DFT results

CaFeO₅Sb in C2/c, neutral vacancy on the calcium sublattice (V_Ca), pure-element reservoirs, 32-atom supercell | PBEsol | E_form 7.66 eV
Al₆CoGa₂ in P31m, neutral aluminum-on-gallium antisite defect (Al_Ga), pure-element reservoirs, 54-atom supercell | r2SCAN | E_form 0.26 eV
Ba₂CaO₆U in P2₁/c, neutral barium-on-uranium antisite defect (Ba_U), pure-element reservoirs, 40-atom supercell | PBEsol | E_form 13.38 eV
Ag₄Au₅Zn₄ in P1̄, neutral vacancy on the zinc sublattice (V_Zn), pure-element reservoirs, 26-atom supercell | MACE-MPA-0 (machine-learned potential) | E_form 0.78 eV
Ga₆N₅Sb in Pm, neutral vacancy on the gallium sublattice (V_Ga) (site 4 of 6), pure-element reservoirs, 24-atom supercell | rev-vdW-DF2 (remark: doubtful: it includes the strain energy of another functional's geometry) | E_form 4.07 eV
Hf₅NbRu₆ in Immm, neutral vacancy on the hafnium sublattice (V_Hf) (site 2 of 3), pure-element reservoirs, 24-atom supercell | r²SCAN+SOC (remark: doubtful: it includes the strain energy of another functional's geometry) | E_form 3.50 eV
Pt₄Si₄Ti₃Zr in Pm, neutral vacancy on the titanium sublattice (V_Ti) (site 2 of 3), pure-element reservoirs, 24-atom supercell | rMS-RPBEl (remark: doubtful: it includes the strain energy of another functional's geometry) | E_form 3.31 eV
Ga₂YZn₂ in P4/nmm, neutral vacancy on the gallium sublattice (V_Ga) (4-fold site), pure-element reservoirs, 30-atom supercell | r2SCAN | E_form 1.21 eV
Ca2Pt4CuGe3 in P-4m2, neutral Ge vacancy (5-fold site), 30-atom cell, from the pure elements | r²SCAN+SOC (remark: doubtful: it includes the strain energy of another functional's geometry) | E_form 2.09 eV
Ga₅InP₆ in P4̄m2, neutral indium-on-phosphorus antisite defect (In_P) (site 1 of 3), pure-element reservoirs, 24-atom supercell | PET-OMat-S (machine-learned potential) | E_form 2.76 eV
WC-type SeZr, neutral selenium-on-zirconium antisite defect (Se_Zr), 54-site supercell, μ_Se at the Se-rich limit | r2SCAN | E_form 1.37 eV
AlIn₅P₅Sb in P3m1, neutral vacancy on the aluminum sublattice (V_Al), pure-element reservoirs, 48-atom supercell | SevenNet-l3i5 (machine-learned potential) | E_form 3.67 eV
AsPt₅Zr in P4/mmm, neutral platinum interstitial (Ptᵢ), pure-element reservoirs, 28-atom supercell | rVV10 (remark: doubtful: it includes the strain energy of another functional's geometry) | E_form 3.15 eV
Pt₄Sc₂Si₃Zn in P4̄m2, neutral platinum interstitial (Ptᵢ), pure-element reservoirs, 30-atom supercell | LDA (remark: doubtful: it includes the strain energy of another functional's geometry) | E_form -0.23 eV
Bi₂ClInSe₄ in C2/m, neutral vacancy on the selenium sublattice (V_Se) (next to 2 Bi and 1 In), pure-element reservoirs, 24-atom supercell | HSE06 (remark: doubtful: it includes the strain energy of another functional's geometry) | E_form 1.82 eV
Mo₂STe₇W₂ in P3m1, neutral vacancy on the tellurium sublattice (V_Te) (site 5 of 7), pure-element reservoirs, 36-atom supercell | rVV10 (remark: doubtful: a reported test of magnetic order or of stability may not show what is said of it) | E_form 1.86 eV
Ir₃LaZn₂ in P6/mmm, neutral boron at an interstitial site (Bᵢ), pure-element reservoirs, 36-atom supercell | N12 (remark: doubtful: it includes the strain energy of another functional's geometry) | E_form -0.13 eV
Al₄As₃Sb in P3m1, neutral lithium at an interstitial site (Liᵢ), pure-element reservoirs, 64-atom supercell | AM05 (remark: doubtful: it includes the strain energy of another functional's geometry) | E_form 0.34 eV
Pt₃S₇SeSn in Cm, neutral vacancy on the platinum sublattice (V_Pt) (site 1 of 3), pure-element reservoirs, 24-atom supercell | PET-MAD-S 1.6+D3(BJ) (machine-learned potential) | E_form 4.02 eV
Ti3Mo2Ni in P4/mmm, neutral Ti vacancy (8-fold site), 24-atom cell, from the pure elements | PBEsol | E_form 4.01 eV
Ti3Ir2NiInAl2 in Amm2, neutral Ti vacancy (site 2 of 2), 27-atom cell, from the pure elements | HSE06 (remark: doubtful: it includes the strain energy of another functional's geometry) | E_form 3.79 eV
CsIrS2 in P63/mmc, neutral S vacancy, 32-atom cell, from the pure elements | PET-OMat-S (machine-learned potential) | E_form 2.85 eV
In₃PtSc₄ in P4/mmm, neutral indium-on-platinum antisite defect (In_Pt), pure-element reservoirs, 32-atom supercell | r²SCAN+SOC (remark: doubtful: it includes the strain energy of another functional's geometry) | E_form 1.89 eV
GeIn₂O₆Zn in C2/m, neutral vacancy on the zinc sublattice (V_Zn), pure-element reservoirs, 40-atom supercell | PET-OMAD-S (machine-learned potential) | E_form 5.02 eV
TlCoB2O6 in R-3, neutral O vacancy, 30-atom cell, from the pure elements | r²SCAN+rVV10 (remark: doubtful: it includes the strain energy of another functional's geometry) | E_form 4.25 eV
MgNZr₂ in R3m, neutral vacancy on the nitrogen sublattice (V_N), pure-element reservoirs, 28-atom supercell | r²SCAN+rVV10 | E_form 4.50 eV
GaMgPd₂Sr in I4̄m2, neutral strontium interstitial (Srᵢ), pure-element reservoirs, 25-atom supercell | HSE06 (remark: doubtful: it includes the strain energy of another functional's geometry) | E_form 2.80 eV
Li10N3Br in P-6m2, neutral Li vacancy (12-fold site), 28-atom cell, from the pure elements | PBEsol+D3 | E_form 3.04 eV
Cd₈S₇Se in R3m, neutral hydrogen at an interstitial site (Hᵢ), pure-element reservoirs, 48-atom supercell | LDA (remark: doubtful: it includes the strain energy of another functional's geometry) | E_form 1.36 eV
Cd₃O₈Sn₂Zn in Imm2, neutral cadmium-on-tin antisite defect (Cd_Sn), pure-element reservoirs, 28-atom supercell | r2SCAN | E_form 4.78 eV
PtSe₈Sn₂Ti in P2/m, neutral selenium-on-tin antisite defect (Se_Sn) (site 2 of 2), pure-element reservoirs, 24-atom supercell | HSE06 (remark: doubtful: it includes the strain energy of another functional's geometry) | E_form 1.70 eV
SSb₆Te₈, neutral sulfur-on-antimony antisite defect (S_Sb) (site 3 of 3) in a sheet, pure-element reservoirs, 30-atom supercell | PET-OMAD-S+D3(BJ) (machine-learned potential) | E_form 1.14 eV